First-principles data

[MACE-MPA-0 (machine-learned potential)] WVO₄ (100) surface (P4̄2₁m, No. 113), 9.4 Å thick film: γ_surf = 1.20 J m-2
[rMS-RPBEl] Co₂PdNi (112̄0) surface (P6̄m2, No. 187), 7.7 Å thick film (remark: doubtful: it includes the strain energy of another functional's geometry): γ_surf = 1.80 J m-2
[r2SCAN] Sr2AlGeP (P21/m), (010) surface, 16.9 Å film: γ_surf = 0.91 J m-2
[r2SCAN+rVV10] Mn₂CuAs₂O₈ (001) surface (P1̄, No. 2), 12.3 Å thick film (remark: doubtful: it includes the strain energy of another functional's geometry): γ_surf = 0.57 J m-2
[MS2] SrSnS₂ (010) surface (Cm, No. 8), 5.9 Å thick film (remark: doubtful: it includes the strain energy of another functional's geometry): γ_surf = 0.23 J m-2
[N12] ScInZnSe₃ (100) surface (P2₁/m, No. 11), 14.6 Å thick film (remark: doubtful: it includes the strain energy of another functional's geometry): γ_surf = 0.22 J m-2
[BEEF-vdW] YPd5Al2 (I4/mmm), (100) surface, 4.1 Å film (remark: doubtful: it includes the strain energy of another functional's geometry): γ_surf = 1.45 J m-2
[r2SCAN] MgHg₃S₃Se (112̄0) surface (R3m, No. 160), 6.3 Å thick film: γ_surf = 0.34 J m-2
[MACE-MPA-0 (machine-learned potential)] Mg₄ScZn₅ (110) surface (P4/mmm, No. 123), 9.2 Å thick film: γ_surf = 0.78 J m-2
[HSE06] Sc2Au4ZnGa (R-3m), (11-20) surface, 11.5 Å film (remark: doubtful: it includes the strain energy of another functional's geometry): γ_surf = 1.03 J m-2
[PBEsol] Sr₆InAl (100) surface (I4/mmm, No. 139), 8.6 Å thick film: γ_surf = 0.47 J m-2
[PBEsol] AlBiS₂ (010) surface (P2/c, No. 13), 10.5 Å thick film: γ_surf = 0.54 J m-2
[HISS] Ba₅Ga₂Bi₅ (110) surface (C2/m, No. 12), 9.0 Å thick film (remark: doubtful: it includes the strain energy of another functional's geometry): γ_surf = 0.48 J m-2
[LDA] YAgAl₄Ge₂ (101̄0) surface (R3̄m, No. 166), 4.9 Å thick film (remark: doubtful: it includes the strain energy of another functional's geometry): γ_surf = 1.34 J m-2
[HSE06] In₃Ga₂P₅ (100) surface (I4̄m2, No. 119), 4.0 Å thick film: γ_surf = 0.56 J m-2
[r2SCAN] La₃RuIn (101̄0) surface (P6₃/mmc, No. 194), 13.0 Å thick film: γ_surf = 0.65 J m-2